According to HSE, interstitial N in wurtzite GaN in P63mc (charge 0, spin 1/2, about Cs symmetry, nucleus: Ga with 4 N at 1.88 to 1.94 Å, 1.88 Å from the atom with the most spin) (remark: the isotropic part lacks core polarization) has a ⁶⁹Ga principal hyperfine coupling constant (smallest in magnitude) of -73.9 MHz, a ⁶⁹Ga principal hyperfine coupling constant (second largest in magnitude) of -75.9 MHz and a largest-magnitude principal value of the ⁶⁹Ga hyperfine tensor of -80.5 MHz.

At the PBEsol + non-self-consistent spin-orbit coupling on rescaled r2SCAN geometries level, a freestanding (100) thin film (t = 0.93 nm) of Mo3Al in Pm-3n, No. 223 (7 atomic layers, both faces Al/Mo-terminated, 300 K, current along the less conductive in-plane <100> axis) (remark: not checked against measurements) shows a ballistic conductance divided by width (Gb/W) of 7.35 G₀/nm, a ballistic conductance per unit cross-sectional area of 0.617 ×10¹⁵ S/m², a ballistic conductance per unit area relative to bulk of 1.11 and a σ/σ_bulk (same constant τ) of 0.836.

At the PBE0-D3(BJ) level, the gas-phase reaction Pt(MeCp)Me3 + HF → PtMe3F + MeCpH shows an absolute wavenumber of the transition state's imaginary normal mode of 812 cm^-1, a RTS(F-H) for bond breaking of 1.229 Å, a RTS(Pt-C) for bond breaking of 3.144 Å, a length of the incipient C-H bond at the first-order saddle point of 1.313 Å and a length of the incipient Pt-F bond at the first-order saddle point of 2.144 Å.

At the HSE level, Zn_i in zinc blende AlSb (remark: a charge may not be stable; a lower state may be missing; spin-orbit coupling matters here, and is left out; this method missed its lab check) shows a (2+/1+) thermodynamic transition level above the valence band edge of 0.16 eV and a (2+/1+) thermodynamic transition level below the conduction band edge of 1.59 eV.

According to DFT-LDA, wurtzite Al0.75Sc0.25N with Y on 16.7% of the cation sites ((0001) film at -1% biaxial strain, one quasi-random Al28Sc12Y8N48 cell, uniform polarization reversal through the layered hexagonal structure) has a c-axis spontaneous polarization, half the polarization change on switching of 105.1 μC cm⁻².

According to r2SCAN + SOC, CsCl-type CaPd (r2SCAN structure) has a mean Fermi velocity vF of 8.02 ×10⁵ m/s.

According to PBEsol + transition-state theory with r2SCAN vibrations, Hf_Si–V_Si defect complex in HfSi2 in Cmcm, No. 63 (remark: the same calculation in r2SCAN missed its lab check on diffusion in compounds) has a log10 of the defect diffusion coefficient along the c axis in cm²/s at 300 °C of -13.3.

According to HSE06 on r2SCAN geometries, an O atom (bonded to 2 In and 1 Ga at 1.88 to 2.20 Å) in melt-quenched amorphous InGaZnO4 (quench rate 3 K/ps) (defect-free, quenched sample 4) (remark: such values missed their lab check; a learned potential made the glass) has a ¹⁷O NMR quadrupolar coupling parameter C_Q of 5.81 MHz.

At the r²SCAN level, a single Si self-diffusion hop by the vacancy mechanism in Ru2Si in Pnma, No. 62 (3.25 Å jump with fractional vector 0.4, -0.5, 0.2) (remark: not checked against measurements) shows a migration barrier of 3.29 eV.

According to scalar-relativistic PBE0, a neutral Mg atom interacting with a neutral Rh atom in vacuum (lowest electronic state found, relative to the separate atoms) (remark: not checked against measurements) has an interaction energy at a separation of 1.1 Å of 56.65 eV, an interaction energy at a separation of 1.2 Å of 35.74 eV, an interaction energy at a separation of 1.3 Å of 22.57 eV, an interaction energy at a separation of 1.4 Å of 14.32 eV, an interaction energy at a separation of 1.5 Å of 9.110 eV and an interaction energy at a separation of 1.6 Å of 5.457 eV.

According to ωB97M-V//r2SCAN+rVV10, the etch step (*Si)2SiF2 + HF(g) + HF(g) → (*Si)SiF3 + *SiH + HF(g) (HF breaking the Si-Si back bond, with a second HF as the proton's relay; once the site has reacted with 1 HF) on Si(100)-(2×1), with one H on each dimer atom (1.18 nm² cell) (remark: not checked against measurements; other bonds change too) has an E_rxn, isolated reactants to isolated products of -1.32 eV, a final-state energy before desorption, relative to the separated reactants of -1.54 eV and a product desorption energy of 0.22 eV.

According to ωB97M-V//r2SCAN+rVV10, butylsilane adsorbed on methylated a-SiO2 (SiOCH model) with 2.8 Si-CH3 and 1.4 OH per nm² (1.45 nm² cell) (remark: not checked against measurements; one patch of a glass that a learned potential made; the slab may have a lower form) has an energy change on adsorption of the intact molecule (negative if bound) of -0.68 eV.

According to ωB97M-V//ωB97X-D3(BJ), the protolytic elimination of HCl from InCl3 + CH3OH to form In(CH3O)Cl2 in the gas phase has an enthalpy change from reactants to products at 298 K of 80.9 kJ mol⁻¹, a ΔG_rxn (100 °C, 1 bar) of 79.5 kJ mol⁻¹, a ΔG_rxn (200 °C, 1 bar) of 79.5 kJ mol⁻¹, a ΔG_rxn (300 °C, 1 bar) of 79.6 kJ mol⁻¹ and a ΔG_rxn (400 °C, 1 bar) of 79.6 kJ mol⁻¹.

According to HSE06 ΔSCF on r2SCAN geometries, H_i-H_i in fluorite CaF2 (charge 0, atom: Ca with 8 F at 2.34 to 2.38 Å and 1 H at 2.55 Å, 2.5 Å from the defect) (remark: such values missed their lab check, which had only other elements) has a change in calcium 2p binding energy from its perfect-crystal value of 0.11 eV.

At the r2SCAN+rVV10//rev-vdW-DF2 level, the CCHO + O → CCO + OH reaction with all species adsorbed on Ru(10-11) (remark: the same calculation in rev-vdW-DF2 missed its lab check) shows a transition-state energy relative to the separately adsorbed reactants of 1.82 eV.

At the r2SCAN-D4/SMD//B3LYP-D4 with no outer waters level, the aqueous conversion of [Y(C6H5O7)(H2O)5] (dodecahedral, singlet, ligand bound by 1 alcohol OH and 2 carboxyl O, protonated at coordinated alcohol O) to [Y(C6H5O7)(H2O)6] (capped square antiprismatic, singlet, ligand bound by 1 alcohol OH and 2 carboxyl O, protonated at coordinated alcohol O) (balanced by liquid water; ligand, in any protonation state: citrate) (remark: not checked against measurements) shows a standard free energy change ΔG° at 25 °C of 13.3 kJ mol⁻¹.